Compound; Symmetry; Case; Functional; Remark; Gallium-69 hyperfine parameter along the principal axis of weakest coupling [MHz]; Intermediate-magnitude principal value of the ⁶⁹Ga hyperfine tensor [MHz]; ⁶⁹Ga A-tensor eigenvalue of largest magnitude [MHz]
wurtzite gallium(III) nitride; -; Zn dopant on a Ga site, charge 0, spin 1/2, about Cs symmetry, nucleus: Ga with 4 N at 1.93 to 1.95 Å, 1.95 Å from the atom with the most spin; HSE; the isotropic part lacks core polarization; -82.9; -86.5; -86.9
monoclinic gallia; -; Ga vacancy defect, charge 0, spin 1/2, on the Ga site with 4 O at a mean 1.84 Å, about C1 symmetry, nucleus: Ga with 5 O at 1.88 to 2.10 Å, 3.79 Å from the atom with the most spin; HSE; "this charge is never the stable one; the isotropic part lacks core polarization"; -5.99; -8.07; -8.25
InGaZnO4 (indium gallium zinc oxide); P2/m; complex of a Ga antisite on the Zn site and a N dopant on an O site, Ga and Zn ordered in rows, charge +1, spin 1/2, on the O site with 2 Ga and 2 Zn at a mean 2.03 Å, about Cs symmetry, nucleus: Ga with 3 O at 1.86 to 1.91 Å and 1 N at 1.93 Å, part of the defect, 1.93 Å from the atom with the most spin; HSE; the isotropic part lacks core polarization; -119; -123; -125